Computed values

formula	symmetry	theory	occupied Gd 4f band center relative to the valence band maximum [eV]	sulfur 3p occupation number per atom	occupied S 3p band center relative to the valence band maximum [eV]
Cs1 Gd2 Rb1 S4	No. 187	r2SCAN+rVV10	-3.70	4.9	-1.27